First-principles data

[hybrid DFT (HSE06)] Sc4Al2O9 in P2_1/c: calculated band gap = 6.2 eV